Calculated properties

Compound & Space group & Case & Theory & Remark & Result \\
\hline
α-GeTe & R3m & Pt substitutional on Ge, dopant-favourable growth limit, (Δμ_Pt, Δμ_Ge) = (-1.45, -0.08) eV with respect to the elements & r²SCAN+rVV10 with HSE06 band edges & not converged with the cell's size; not checked against measurements & formation energy with Fermi level at valence band top (charge -3) 3.20 eV \\
surface reaction BHOC(CH$_3$)(CHC(CH$_3$)(O))_ads → acac_ads + BH_ads on Ir(211) & - & acac: acetylacetonate & harmonic transition-state theory on RPBE//rev-vdW-DF2 & - & log10 of the forward rate constant in s⁻¹ (200 °C) 4.1; log10 of the forward rate constant in s⁻¹ (300 °C) 5.6; log10 of the forward rate constant in s⁻¹ (400 °C) 6.7; log10 of the backward rate constant in s⁻¹ (300 °C, per site at unit coverages) 0.3 \\
Zn in place of one Co atom 4.1 Å below the Al/Co-terminated CoAl(110) surface & - & - & BEEF-vdW on rescaled rev-vdW-DF2 geometries & the same calculation in rev-vdW-DF2 missed its lab check on pure metals & substitution energy (Zn taken from solid Zn, Co returned to ferromagnetic solid Co) 1.74 eV \\
β-Si$_3$N$_4$(0001) surface with 6.0 NH$_2$ and 6.0 NH groups per nm² & - & Si atom (in SiH2; bonded to 2 H, and to N of the surface) of the adsorbed product of the step N-SiH3* + H → N-SiH2* + H2 (earlier: SiH3(NiPr2) binds at N-H and loses NiPr2 as HNiPr2), adsorbate coverage of 0.67 per nm² & PBEsol ΔSCF on r²SCAN+rVV10 geometries & its lab check passed, but had no case like this; the product may have lower forms; less sure, as electrons probably drifted into a level that the hole pulls down & core-level Si 2p3/2 binding energy (from the vacuum level of the adsorbate-free surface, calibrated to one measured line) 104.63 eV; core-level Si 2p3/2 binding-energy shift (relative to the substrate's own line) 0.08 eV \\
low-density amorphous InGaZnO$_4$ (5.24 g/cm³) & - & In atom (neighbours O at 2.06, 2.07, 2.11 and 2.30 Å; H at 1.79 Å; nearest metal Ga at 3.04 Å; 1.79 Å from the defect) at an O vacancy holding two H (charge +2; as one H on metal and a hydroxyl; the missing O was bonded to 2 In and 2 Zn; nearest metals In at 2.0 Å, In at 2.2 Å, Zn at 2.2 Å, Zn at 2.3 Å and Ga at 3.4 Å) & DFT (r2SCAN) & not checked against measurements; a learned potential made the glass; without the cell's charged background, about 0.2 eV higher per unit of positive charge; with the core hole its sign may differ & initial-state In 1s binding-energy shift (relative to its element's mean in the defect-free film) 0.44 eV; initial-state In 1s binding-energy shift (relative to the same atom without the defect) 0.81 eV \\
CH$_2$NH* → CHNH* + H* step on the Ni-terminated δ-Ni$_2$Si(100) slab (axes b < a < c) & - & - & harmonic transition-state theory on r²SCAN+rVV10//rev-vdW-DF2 & the same calculation in rev-vdW-DF2 missed its lab check on barriers & log10 of the forward rate constant in s⁻¹ (200 °C) 9.2; log10 of the forward rate constant in s⁻¹ (300 °C) 9.9; log10 of the forward rate constant in s⁻¹ (400 °C) 10.5; log10 of the backward rate constant in s⁻¹ (300 °C, per site at unit coverages) 9.4; log10 of the reaction probability per collision from the gas (300 °C) 0.0 \\
gaseous In(OMe) & - & name: methoxoindium & binary-encounter-Bethe (BEB) theory on Hartree-Fock orbitals with an ωB97M-V threshold & not checked against measurements & electron-impact ionization rate coefficient (Maxwellian electrons, kT = 2 eV) 4e-16 m³/s; electron-impact ionization rate coefficient (Maxwellian electrons, kT = 3 eV) 2.6e-15 m³/s; electron-impact ionization rate coefficient (Maxwellian electrons, kT = 5 eV) 1.4e-14 m³/s; electron-impact ionization rate coefficient (Maxwellian electrons, kT = 10 eV) 6.4e-14 m³/s \\
gas-phase dissociation iPrNH2 → iPr + NH2 & - & parent molecule: isopropylamine & B2GP-PLYP-D3(BJ)//ωB97X-D3(BJ) & not checked against measurements & bond dissociation energy at 0 K 3.49 eV \\
gallium zinc oxide (amorphous, 2 Ga per 1 Zn) & - & Ga atom (with a share of the trapped electrons; neighbours O at 1.85, 1.88 and 1.93 Å; nearest metal Ga at 2.64 Å; 1.61 Å from the defect) at an O vacancy (charge 0; the missing O was bonded to 3 Ga; nearest metals Ga at 1.4 Å, Ga at 1.6 Å, Ga at 2.3 Å, Zn at 3.2 Å and Ga at 3.3 Å) & DFT (r2SCAN) & such values missed their lab check; a learned potential made the glass & quadrupole coupling C_Q of ⁷¹Ga -18.9 MHz; field-gradient asymmetry η 0.43 \\
Hf in place of one Ru atom 4.2 Å below the Ru/Si-terminated CsCl-type RuSi(110) surface & - & - & BEEF-vdW on rescaled rev-vdW-DF2 geometries & the same calculation in rev-vdW-DF2 missed its lab check on pure metals & substitution energy (Hf taken from solid Hf, Ru returned to solid Ru) 1.70 eV \\
layered hexagonal (held flat) AlN with Yb on 33.3% of the cation sites & - & stress-free, one quasi-random Al32Yb16N48 cell & r²SCAN+rVV10 & - & effective coordination number of Al 4.2; mean bond length of Al 1.973 Å; effective coordination number of Yb 4.7; mean bond length of Yb 2.207 Å; effective coordination number of N 4.1; mean bond length of N 2.028 Å \\
diamond cubic Si & Fd$\bar{3}$m & Ga–C defect pair ($\mathrm{Ga_{Si}}$–$\mathrm{C_{i}}$), charge -1, Cs symmetry, local vibrational mode: the highest of 3 & DFT (r2SCAN) & - & harmonic wavenumber 1074 cm-1; harmonic wavenumber (64-site cell, one k-point) 1084 cm-1; harmonic wavenumber (¹³C in place of ¹²C at the defect's C) 1039 cm-1 \\
amorphous In-Ga-Zn oxide (In:Ga:Zn = 2:1:1) & - & O atom (bonded to 4 In; to 3 In without the defect; 3.02 Å from the defect) at an O vacancy (charge 0; the missing O was bonded to 2 In and 1 Ga; nearest metals In at 1.6 Å, In at 1.8 Å, In at 2.7 Å, Ga at 2.8 Å and Ga at 3.4 Å) & DFT (r2SCAN) & such values missed their lab check; a learned potential made the glass; the sign means little, as η is near 1 & quadrupole coupling C_Q of ¹⁷O -1.74 MHz; field-gradient asymmetry η 0.96 \\
amorphous Si$_{40}$C$_{44}$H$_{60}$ (SiC:H, [H] = 42 at.%) & - & one He atom, most stable site in a single supercell, center 2.31 Å from the nearest unperturbed host atom, shortest guest–host distance d(He–H) = 2.35 Å & rev-vdW-DF2 on r²SCAN+rVV10 geometries & not checked against measurements; the glass is a bond-switching model & solution energy (from the free gas, negative if bound) -0.01 eV \\
MoF$_6$ adsorbed on H-terminated 4H-SiC(0001), with one H on each top Si atom & - & non-dissociative adsorption, θ = 1.02 nm⁻² & r²SCAN+rVV10 & the gap nearly closes, so it's sensitive to the cell and method & net Bader charge on the adsorbate -0.07 e; vacuum level shift on adsorption 0.13 eV \\
hydroxylated monoclinic ZrO2(-111), with 4.5 bridging OH per nm² & - & reaction O-H* + Zr(NMe2)4 → O-Zr(NMe2)3* + HNMe2 (Zr(NMe2)4 = tetrakis(dimethylamido)zirconium) at a full inhibitor layer of bis(dimethylamino)dimethylsilane (bound by SiMe2(NMe2)2 + H* → SiC4H12N* + C2H7N; 2.3 per nm²), less one molecule per cell,, 1.33 nm² cell, gas at 10 Pa & transition-state theory on optB88-vdW//r²SCAN+rVV10 & not checked against measurements; with estimated vibrations & Arrhenius activation energy of the reaction from the adsorbed state (250 °C) 0.50 eV; log10 of the rate constant of the reaction from the adsorbed state in s⁻¹ (250 °C) 8.3; log10 of the reverse rate constant in s⁻¹ (250 °C) 7.9; log10 of the reaction probability per collision (250 °C) 0.0 \\
aqueous Si-N scission with HF$_2$⁻ as the etching species (Si(NH$_2$)$_3$-NHSi(CH$_3$)$_3$ cluster for SiCN) & - & microsolvated by 3 extra waters, 1 mol/L etchant, associative route & PBE0-D3(BJ)/SMD//B3LYP-D4 & this method missed its lab check; in ωB97M-V/SMD it lies below a neighboring minimum, so is no barrier from that side & Gibbs energy of the second transition state relative to the separated reactants (H transfer, 25 °C) 16.2 kJ/mol \\
In-doped wurtzite Al$_{0.75}$Sc$_{0.25}$N with In on 8.33% of cation sites & - & cell and ions relaxed to zero stress, single Al$_{32}$Sc$_{12}$In$_4$N$_{48}$ SQS cell & DFT (PBEsol) & the same calculation in r2SCAN+rVV10 missed its lab check & optical permittivity perpendicular to c 5.40; optical permittivity along c 5.68 \\
reaction cyclo[CH2CH2CH2CH2CH2]* → cyclo[CH2CH2CH2CH2CH]* + H* on Mo/N-terminated β-Mo2N(001) & - & - & RPBE//rev-vdW-DF2 & - & energy of the transition state relative to the gas-phase reactant 1.24 eV \\
reaction Cu(acac)2* → Cu(acac)* + acac* on Al-terminated θ-CuAl2(001) precovered with 21.9 Cu per nm² & - & 1.83 nm² cell, acac: acetylacetonate & harmonic transition-state theory on r²SCAN+rVV10//rev-vdW-DF2 & the same calculation in rev-vdW-DF2 missed its lab check on clean surfaces' barriers; the surface itself rearranges; the layer rearranges into a lower form than its reference; an adsorbed state may be short-lived; it may split as it lands; the barrier may be far too high, as the path may not begin at the reactant's lowest pose; counts from the reactant's rearranged layer; the layer is metastable; may be too fast, as any rise to the separated fragments isn't counted & log10 of the forward rate constant in s⁻¹ (200 °C) 6.6; log10 of the forward rate constant in s⁻¹ (300 °C) 7.8; log10 of the forward rate constant in s⁻¹ (400 °C) 8.7 \\
NH3 adsorbed on Si-terminated CoSi2(111) & - & - & rev-vdW-DF2 & this method missed its lab check & adsorption energy (negative if bound) -0.87 eV \\
Y,Ge-codoped polar orthorhombic (Pca2_1) ZrO$_2$ with Y on 6.25% and Ge on 3.12% of the cation sites and compensating vacancies on 1.56% of the O sites & - & cell and ions relaxed to zero stress, single Zr$_{29}$Y$_2$GeO$_{63}$ SQS cell & DFT-LDA & not checked against measurements & Hill bulk modulus 209 GPa; Hill shear modulus 90 GPa \\
a-SiO$_2$ (4.1 OH/nm²) & - & adsorbed product of the step O-H* + SiMe3(NEt2) → O-SiMe2(NEt2)* + CH4, adsorbate coverage of 0.69 per nm² & r²SCAN on r²SCAN+rVV10 geometries & one small patch, and a learned potential made the glass; the surface is metastable, as it has a lower form; the product may have lower forms & shift of the vacuum level by the adsorbate (relative to the adsorbate-free surface) -0.37 eV \\
isolated neutral As–La diatomic system & - & lowest state identified, atoms colliding head-on, vs. initial relative kinetic energy & scalar-relativistic CCSD(T) & not checked against measurements & distance of closest approach (at 1 eV) 1.975 Å; distance of closest approach (at 3 eV) 1.896 Å; distance of closest approach (at 10 eV) 1.725 Å; distance of closest approach (at 30 eV) 1.498 Å; distance of closest approach (at 100 eV) 1.199 Å; distance of closest approach (at 300 eV) 0.924 Å \\
[Ni(H$_2$O)$_6$]²⁺ + C$_6$H$_4$NO$_2$⁻ = [Ni(C$_6$H$_4$NO$_2$)(H$_2$O)$_4$]⁺ + 2 H$_2$O (aqueous) & - & ligand, in any protonation state: picolinate & ωB97M-V/C-PCM//B3LYP-D4 with no outer waters & the same calculation in ωB97M-V/SMD missed its lab check & log10 of the binding constant at 25 °C 18.1 \\
wurtzite AlN doped with La (8.33% of all cation sites), with the dopants restricted to alternating c-planes & - & σ = 0, Al$_{44}$La$_4$N$_{48}$ cell, uniform +P → layered hexagonal → −P switching & DFT (PBEsol) & the same calculation in r2SCAN+rVV10 missed its lab check; real films switch at far lower fields & intrinsic coercive field from the path's steepest slope (forward) 38.0 MV/cm; intrinsic coercive field from the path's steepest slope (backward) 38.7 MV/cm \\
clean tungsten (110) surface & - & ordered monolayer of the carboxylic acid C11H5F17O2 (R-COOH → RCOO* + ½ H2, R = 1H,1H,2H,2H-perfluorodecyl), molecular coverage 3.54 nm⁻², 1 per periodic cell & r²SCAN+rVV10 on rev-vdW-DF2 geometries & not checked against measurements & work function of the uncoated surface 5.02 eV \\
gas-phase dissociative electron attachment e⁻ + CoH(chd) → CoH⁻ + chd & - & chd: 1,3-cyclohexadiene & ωB97M-V//ωB97X-D3(BJ) & not checked against measurements; a ground state's spin is unsure & thermochemical threshold energy at 0 K 1.01 eV \\
gaseous HfCl2(NH3) & - & name: amminedichlorohafnium & B2GP-PLYP-D3(BJ)//ωB97X-D3(BJ) & not checked against measurements; spin-contaminated & vertical electron affinity 0.49 eV; adiabatic electron affinity 0.60 eV; anion vertical detachment energy 0.76 eV \\
gas-phase reaction Al(iPr)3 → Al(iPr)2 + iPr & - & - & a collision-limit estimate on ωB97M-V//PBE0-D3(BJ) & not checked against measurements & log10 of an upper bound on the high-pressure rate constant in s⁻¹ (200 °C) -13.7; log10 of an upper bound on the high-pressure rate constant in s⁻¹ (300 °C) -7.9; log10 of an upper bound on the high-pressure rate constant in s⁻¹ (400 °C) -3.7 \\
TiN(001)/m-HfO$_2$(010)/TiN(001) stack with 3.7 extra O atoms per nm² & - & O atom (bonded to 1 Ti at 1.81 Å and 1 Hf at 1.97 Å with an angle of 122°; 2.5 Å from the defect's centre; 1.9 Å into the monoclinic HfO2(010) from the electrode's outer plane) at interstitial F (2.6 Å into the monoclinic HfO2(010) from the electrode's outer plane) in a stack & PBEsol ΔSCF on r²SCAN geometries & atoms' shifts narrowly missed their lab check; one small model of the interface; includes a wider rearrangement of the stack; the oxide's binding energies are probably too high & core-level O 1s binding energy (from the Fermi level, calibrated to one measured line) 529.89 eV \\
HfCp2Me2 adsorbed on bare Mo(110) & - & coverage 0.89 per nm², intact & vdW-DF2 & the same calculation in r2SCAN+rVV10 missed its lab check; partly dissociated, with a bond stretched by over 18%; at best metastable, as a reacted form is lower in r2SCAN+rVV10 & adsorption energy (negative if bound) -0.10 eV \\